Computed values

β-gallium(III) oxide, pair made of a substitutional Cl impurity at the O site and a substitutional Be impurity at the Ga site, charge 0, at a 4-fold site of Ga and a 3-fold site of O, Cs symmetry, local vibrational mode: the highest of 2; r2SCAN; kinetic energy distribution (KED) fraction for the Be atom in the defect: 0.65; proportion of the vibrational mode's kinetic energy carried by an O neighbour 1.59 Å away from the Be of the defect (greater share of 2 such neighbours): 0.13; kinetic energy distribution (KED) fraction for the more weakly contributing of 2 O atoms located 1.59 Å from the defect Be: 0.13
Si(111) with a single fluorine atom chemisorbed on each first-layer silicon atom, etch step (*Si)3SiF + MeOH(g) → (*Si)3Si(OCH3) + HF(g) (MeOH replacing F), simulation box with 1.15 nm² in-plane area; RPBE//r2SCAN+rVV10 (remark: r2SCAN+rVV10 missed its lab check on barriers); activation energy from the adsorbed state: 0.91 eV; energy of the transition state with respect to the infinitely separated reactants: 1.27 eV; reverse barrier from the adsorbed products: 0.64 eV; overall activation energy (maximum energy rise from any state to any later state, desorption included): 1.27 eV
InGaZnO4 (P2/m), Al on Zn's site, Ga and Zn ordered in rows, charge +1, Cs symmetry, local vibrational mode: the 2nd highest of 2; HSE06 at r2SCAN's lattice (remark: its lab check passed, but had no case like this; may lie within the host's longitudinal optical band); harmonic frequency ω: 725 cm⁻¹
CCHCCHCHCC on Ru(10-11); r2SCAN+rVV10//rev-vdW-DF2 (remark: the same calculation in rev-vdW-DF2 missed its lab check); formation energy with CH4(g) and H2(g) as reference states: 6.84 eV
gas-phase reaction HfF2(OH)2 → HfF(OH)2 + F; PBE0-D3(BJ) (remark: not checked against measurements); bond dissociation enthalpy, ΔH_298: 648.2 kJ mol⁻¹; ΔS of reaction at T = 298 K and p = 1 bar: 134 J/(mol K)
bixbyite indium(III) oxide (Ia-3), pair made of an In monovacancy and a substitutional F impurity at the O site, charge -2, on the In site with 6 O at 2.18 Å, atom: O with 3 In at 2.04 to 2.13 Å, 2.4 Å from the defect; r2SCAN ΔSCF (remark: such values missed their lab check); ΔBE(O 1s) vs. defect-free bulk: -1.53 eV; O 1s initial-state CLS vs. defect-free bulk: -1.63 eV; ΔEB(O 1s) due to final-state effects (vs. the pristine host): 0.10 eV
Sr-Hf co-doped wurtzite AlN with 25% Sr and 25% Hf on the cation sites, zero pressure, one Al24Sr12Hf12N48 SQS; r2SCAN+rVV10; longitudinal bulk acoustic wave velocity along the c axis, open circuit: 5.59 km/s
a free-standing (001) film of 6 cation layers cut from non-polar orthorhombic (Pbcn) ZrO2, indexed on a 5.0 × 5.6 × 5.2 Å cell, with 1 H2O taken up on each face per 28 Å² cell; r2SCAN+rVV10 (remark: this method missed its lab check; the Pbcn crystal isn't quite a minimum; it may have no barrier to the lower form; rough, as the bare film leaves this phase; only metastable); [E(slab + n H2O) − E(bare slab) − n E(H2O)]/n: -1.466 eV
amorphous SiO2 with a surface OH concentration of 4.1 × 10¹⁴ cm⁻², etch step (*O)3Si(OH) + H3PO4(g) → (*O)2Si(OH)(OPO(OH)2) + *OH (H3PO4 breaking the Si-O back bond), initial d(Si-O) = 1.59, 1.62, 1.64, 1.65 Å at the reacting Si, 1.65 Å bond broken, cell area 1.45 nm²; transition-state theory on HSE06-D3(BJ)//r2SCAN+rVV10 with a ωB97M-V cluster correction (remark: r2SCAN+rVV10 missed its lab check on barriers; a higher saddle may lie on the way; one patch of a glass that a learned potential made; one site of one small amorphous model; the surface is metastable, as it has a lower form); common logarithm of the rate in s⁻¹ per empty site for crossing the barrier from the gas at 1 Torr and 600 °C: 1.2; common logarithm of the rate coefficient in s⁻¹ for crossing the barrier from the adsorbed state at 25 °C: -6.3; common logarithm of the rate coefficient in s⁻¹ for crossing the barrier from the adsorbed state at 250 °C: 1.8; common logarithm of the rate coefficient in s⁻¹ for crossing the barrier from the adsorbed state at 600 °C: 6.1
one Cu adatom on Cu(100) with substitutional Mo at x = 0.25 in the first atomic layer; RPBE (remark: the same calculation in r2SCAN+rVV10 missed its lab check on metal adatoms; the added element's arrangement is assumed); adsorption energy referenced to the isolated gas-phase atom (negative if bound): -2.718 eV
GeH4 on an isolated monolayer of MoS2, undissociated, 0.72 molecules/nm²; ωB97M-V//r2SCAN+rVV10 (remark: not checked against measurements); binding energy to the surface (negative if bound): -0.23 eV
clean W(110) surface, reaction [C2H5O]* + Ru(EtCp)2 → EtCp* + [C2H5O]Ru(EtCp) (Ru(EtCp)2 = bis(ethylcyclopentadienyl)ruthenium) at a full inhibitor layer of ethanol (bound by EtOH → C2H5O* + ½ H2; 6.7 per nm²), less one molecule per cell,, 1.48 nm² of surface per supercell; optB88-vdW//r2SCAN+rVV10 (remark: not checked against measurements; an inhibitor lifts off the surface, over an unknown barrier; includes a rearrangement of the surface; the reference layer relaxed to a lower form; the top may be a constrained point on the way into the layer); energy of the transition state with respect to the separated reactants: 2.45 eV
polar orthorhombic (Pca21) Hf0.5Zr0.5O2 with V on 6.25% of the cation sites and N on 3.12% of the anion sites, fully relaxed, one Hf15Zr15V2O62N2 special quasirandom structure (SQS), single-domain, x_1 along the long axis and x_3 along P, with P referenced to fluorite; HSE06 (remark: not checked against measurements; functionals disagree widely); e33: -1.48 C/m2
cubic Pd3In (Pm-3m); r2SCAN (remark: not checked against measurements); G/A (ballistic) across (001): 0.740 ×10¹⁵ S/m²; G/A (ballistic) across (110): 0.763 ×10¹⁵ S/m²; G/A (ballistic) across (111): 0.763 ×10¹⁵ S/m²; average Sharvin conductance per unit area over all plane orientations: 0.754 ×10¹⁵ S/m²
amorphous Al2O3 with 7.2 OH per nm², trimethylaluminium adsorbed, 1.11 nm² cell, gas at 10 Pa; transition-state theory on rev-vdW-DF2//r2SCAN+rVV10 (remark: not checked against measurements; includes a surface proton's move; one patch of a glass that a learned potential made; the slab has a lower form); log10 of the fractional coverage of physisorbed or chemisorbed intact molecules in equilibrium with the gas at 250 °C, not counting reactions: -0.4
gaseous TiF2⁺, doublet, cation of: titanium difluoride; ωB97X-D3(BJ); distance from central Ti to ligand F: 1.721 Å; angle F-Ti-F: 133 degrees
the reaction TiCpCl3* + H* → TiCpCl2* + HCl* on Si-terminated C54-TiSi2(111); r2SCAN+rVV10//rev-vdW-DF2 (remark: this method puts whole depositions too far uphill); ΔE_rxn (species adsorbed separately): 0.85 eV
the reaction SiBrCl* → SiBr* + Cl* on Si-terminated Mo3Si(110); harmonic transition-state theory on RPBE//rev-vdW-DF2; log10 of the forward rate coefficient in s⁻¹ at 200 °C: 7.7; log10 of the forward rate coefficient in s⁻¹ at 300 °C: 8.6; log10 of the forward rate coefficient in s⁻¹ at 400 °C: 9.2; log10 of the site-normalized backward rate constant in s⁻¹ at unit coverages, 300 °C: 8.6
amorphous Si3N4 with 4.3 F and 4.3 NH per nm², reaction Ru(tmm)(CO)3 → Ru(tmm)(CO)2* + CO (Ru(tmm)(CO)3 = tricarbonyl(trimethylenemethane)ruthenium), 1.16 nm² cell, gas at 10 Pa; transition-state theory on ωB97M-V//r2SCAN+rVV10 (remark: r2SCAN+rVV10 missed its lab check on sticking probabilities; its edge-sharing tetrahedra may be unusually reactive; one patch of a glass that a learned potential made; the slab has a lower form; with estimated vibrations); log10 of the site-normalized net reaction rate in s⁻¹ at 150 °C, with competing channels neglected: -17.0; log10 of the site-normalized net reaction rate in s⁻¹ at 250 °C, with competing channels neglected: -13.7; log10 of the site-normalized net reaction rate in s⁻¹ at 350 °C, with competing channels neglected: -11.5; log10 of the site-normalized net reaction rate in s⁻¹ at 450 °C, with competing channels neglected: -9.8
gas-phase reaction CoCp(CO)2 + Si(NH2)4 → Co(NH2)(CO)2 + Si(NH2)3(cyclo[CHCHCHCHCH]), second reactant: a molecular model of an amino group; surface modeled: silicon nitride; PBE0-D3(BJ)//ωB97X-D3(BJ) (remark: not checked against measurements; the saddle lies below the separated products; another of the model's groups binds in the highest saddle, which may lie too low); enthalpic barrier at 298 K from infinitely separated reactants along the singlet reaction path: 162.3 kJ mol⁻¹
interstitial O in a non-crystalline In-Ga-Zn mixed oxide (In:Ga:Zn = 1:2:1 by moles of metal), at a site where it rests at charge 0 as a peroxide ion, with O bonded to Zn at 2.08 Å, Ga at 2.17 Å, In at 2.22 Å, and O bonded to Ga at 2.12 Å, In at 2.18 Å; r2SCAN (remark: a learned potential made the glass; not checked against measurements, and a related check on crystals missed; a single hole may be bound too weakly; one site in one model; a lower form of another sort isn't counted; the holes would rather be in the valence band); E_CBM - E(1−/2−): 1.45 eV; E(1−/2−) - E_VBM: -0.05 eV
cubic molybdenum (Im-3m), self-supporting film (orientation (111), thickness 0.73 nm), 8 ML, T = 300 K, I ∥ [10-1]; PBEsol on rescaled r2SCAN geometries (remark: not checked against measurements); width-normalized ballistic conductance: 7.10 G₀/nm; conductance per unit cross-section in the ballistic limit: 0.761 ×10¹⁵ S/m²; (G_bal/A)/(G_bal/A)_bulk: 0.617; electrical conductivity normalized to the bulk value for the same constant relaxation time: 0.241
interstitial metal atom, Co, in organosilicate low-k dielectric (SiCOH) with [CH3]/[Si] = 2/3, charge state q = +1, arithmetic mean over cells; PBEsol on r2SCAN geometries (remark: not checked against measurements; the glass is a bond-switching model); effective migration barrier over 10 Å, measured from the lowest site: 0.76 eV
bulk tetragonal (P4mm) BaTiO3, at -3% biaxial strain in its (001) plane; r2SCAN+rVV10 (remark: not checked against measurements); spontaneous polarization normal to (001): 52.2 μC/cm²
an O vacancy with added N near the interface of amorphous Al2O3 on amorphous InGaZnO4, 1.2 Å into the amorphous Al2O3 from interface 1; HSE06 (remark: one site in one model); total spin magnetic moment (q = 0): 1 Bohr magnetons; nearest-neighbour distance of the N atom (N–Al), q = 0: 1.858 Å; net atomic charge on the N atom from IAO population analysis, charge state 0: -0.69 e; maximum Hirshfeld spin moment on a single atom (N), charge state 0: 0.79 Bohr magnetons
the fourth transition state in the aqueous cleavage of the Si-N bond of Si(NH2)2(OH)-N(SiH3)2 (a cluster model of silicon nitride) by HF2⁻, 3 further explicit waters, etchant at 1 mol/L, associative path; at this point: Si-N breaks; B3LYP-D4/C-PCM; silicon–nitrogen separation along the bond to the leaving group: 2.390 Å; magnitude of the imaginary wavenumber: 188 cm⁻¹
anatase titanium dioxide (I41/amd), pair made of an interstitial H atom and a substitutional Y impurity at the Ti site, global-minimum configuration found for each charge state; HSE06 (remark: not checked against measurements); Ω_rel at q = 0: 17.0 Å^3; dE_f/dε for biaxial strain in the (001) plane, tension positive, q = 0: -220 meV/%; lowest slope of formation energy vs. tensile strain among defect orientations, uniaxial stress along [100], charge 0: -131 meV/%; dE_f/dε for uniaxial stress ∥ [100] (ε > 0 in tension, q = 0, max. over orientations): -44 meV/%
otherwise Cl-passivated Si(001)-2×1 surface with rebonded SB steps, reaction CH3* + H* → CH4(g) (recombinative desorption) at two neighbouring rebonded atoms at a step's foot (Si-CH3 and Ge-H), slab model with a 4.73 nm² lateral cell; transition-state theory on r2SCAN+rVV10 (remark: this method missed its lab check on barriers); log10(k/s⁻¹) at 400 °C: -5.8; log10(k/s⁻¹) at 600 °C: -1.4; log10(k/s⁻¹) at 800 °C: 1.4; log10(k/s⁻¹) at 1000 °C: 3.3
polar orthorhombic (Pca21) Hf0.5Zr0.5O2, single-domain (101) epitaxial film at -3% in-plane biaxial strain, single Hf16Zr16O64 SQS, 1 ∥ long axis, 3 ∥ polarization defined relative to the fluorite phase; PBEsol (remark: not checked against measurements); substrate-clamped piezoelectric constant d33,f in the out-of-plane direction: -7.07 pm/V
Mn at the Σ11 (113) symmetric tilt boundary about [1-10] in fcc Ir, sitting substitutionally on Ir positions, solute excess counted as 2.72 solute atoms per nm²; r2SCAN; d_min(Mn-Ir): 2.53 Å; Bader charge qB of the Mn impurity: 1.00 e; change in grain boundary normal expansion with respect to the clean boundary: -0.02 Å; Mn dopant magnetic moment: 3.43 Bohr magnetons
aqueous-phase Si–C scission by F⁻ in the SiF3-CH2SiH3 cluster model of SiC or SiCO, 3 additional explicit water molecules, 1 M etchant, associative mechanism; PBE0-D3(BJ)/SMD//B3LYP-D4 (remark: this method missed its lab check; the change with temperature is unreliable); log10 of the reaction rate per bond in 1/s from the Eyring equation at 80 °C with 1 M etchant: -5.5
aluminum nitride, pair made of an interstitial H atom and an Al monovacancy, charge +1, spin 3/2, about Cs symmetry, nucleus: Al with 4 N at 1.87 to 1.89 Å, 1.89 Å from the atom with the most spin, mean of 2 alike; r2SCAN on HSE06 geometries (remark: a state with opposed spins is lower; the ground state is unsure; the isotropic part lacks core polarization); ²⁷Al Fermi contact coupling A_iso: -9.73 MHz; b(²⁷Al) = (A∥ − A_iso)/2: 0.22 MHz